Computed values

1. Li6Ba2MgO6 (space group R-3): DFT (r2SCAN) magnetic moment 0.0 μB/atom
2. Ca2Ir2Sn (space group C2/c): DFT-PBEsol volume 22 Å³/atom
3. RbMgBO3 (space group P2_13), gap: HSE06, wavelength: 589, thickness: 500: r²SCAN with independent particles and HSE06's gap, where absorption reaches 1 per μm (remark: by direct transitions alone, 0.75 eV above the indirect gap) photon energy at which absorption reaches 1 per μm 6.96 eV
4. CdZnSi2P4 (space group Pc): DFT (r2SCAN) volume 20 Å³/atom